{"formula": "(110) B2CdO5Sr surface", "sg": "C2/c, No. 15", "xc": "r2SCAN meta-GGA", "specific surface energy [J/m^2]": 0.63}
{"formula": "ScAsO3", "sg": "Pnma", "xc": "r2SCAN meta-GGA", "ρ [g/cm³]": 4.68, "energy relative to competing phases [meV per atom]": 80, "atomization energy per atom [eV/atom]": 5.57}
{"formula": "Cd2Al4S7", "sg": "Cmm2", "xc": "r2SCAN+rVV10", "net magnetic moment μ [Bohr magnetons per atom]": 0.00}
{"formula": "AgCuI2 (silver copper iodide)", "sg": "I-42d, No. 122", "case": "(110) facet, slab: large", "xc": "r2SCAN meta-GGA", "energy of hydrogen adsorption with the regularized-restored SCAN (r²SCAN) functional [eV]": 0.68, "r2SCAN-calculated adsorption energy E_ads for CO [eV]": -0.83, "atomic hydrogen adsorption energy minus CO adsorption energy from the r²SCAN meta-GGA [eV]": 1.50}
{"formula": "Ca-Al compound Ca8Al3", "sg": "P1, No. 1", "xc": "r2SCAN meta-GGA", "average volume per atom [Å^3/atom]": 32.1}
{"formula": "Hf3O8Te", "sg": "P-3, No. 147", "xc": "r2SCAN meta-GGA", "modulus of rigidity [GPa]": 61, "modulus of elasticity in tension [GPa]": 148}
{"formula": "Ge7La14Na2Te8", "sg": "C2/m, No. 12", "xc": "r2SCAN meta-GGA", "enthalpy of formation [eV/atom]": -1.34}
{"formula": "ScNiPd4Pt8", "sg": "P-1", "case": "(111) surface", "xc": "r2SCAN meta-GGA", "specific surface energy [J/m^2]": 1.62}
{"formula": "Cs-Cd-Bi compound CsCdBi", "sg": "P4/nmm, No. 129", "xc": "r2SCAN+rVV10", "enthalpy of formation [eV/atom]": -0.45}
{"formula": "Na5Fe6O12", "sg": "P-1", "case": "(-114) surface", "xc": "r2SCAN+U+rVV10", "specific surface energy [J/m^2]": 0.76}
{"formula": "Pt-Zn compound Pt5Zn3", "sg": "Cmmm, No. 65", "xc": "r2SCAN meta-GGA", "average volume per atom [Å^3/atom]": 14.5}
{"formula": "CaDy2O4 (calcium dysprosium oxide)", "sg": "Fd-3m, No. 227", "case": "(100) facet, against: CdTe", "xc": "r2SCAN+rVV10", "remark": "4f levels left out", "semi-local DFT ionization potential (IP) [eV]": 5.33, "electron affinity at the semilocal level [eV]": 0.70}
{"formula": "Magnéli phase O15Ti8", "xc": "r2SCAN+U", "modulus of rigidity [GPa]": 96, "modulus of elasticity in tension [GPa]": 248}
{"formula": "Li-Cu-Al compound LiCuAl2", "sg": "Fm-3m, No. 225", "xc": "r2SCAN meta-GGA", "net magnetic moment μ [Bohr magnetons per atom]": 0.00}
{"formula": "(011) double perovskite La2LiO6Sb surface", "xc": "r2SCAN meta-GGA", "remark": "perhaps lowered by a distortion", "specific surface energy [J/m^2]": 1.16}
{"formula": "Ta-Ir-Sn compound TaIrSn", "sg": "P42/mmc, No. 131", "xc": "r2SCAN meta-GGA", "enthalpy of formation [eV/atom]": -0.54}